Computed values

formula	system	method	result
gaseous AlF(NH2)	name: amidofluoroaluminium	ωB97M-V//ωB97X-D3(BJ)	Al 3s share of the orbital emptied by vertical ionization 52 %; Al 3p share of the orbital emptied by vertical ionization 24 %; F 2p share of the orbital emptied by vertical ionization 6 %; N 2p share of the orbital emptied by vertical ionization 5 %; share of the orbital emptied by vertical ionization that lies outside the free atoms' occupied shells 7 %; root-mean-square radius of the orbital emptied by vertical ionization 1.6 Å
gaseous Al(OSiH3)	name: (siloxo)aluminium	ωB97M-V//ωB97X-D3(BJ)	Al 3s share of the orbital emptied by vertical ionization 73 %; Al 3p share of the orbital emptied by vertical ionization 13 %; O 2p share of the orbital emptied by vertical ionization 6 %; root-mean-square radius of the orbital emptied by vertical ionization 1.6 Å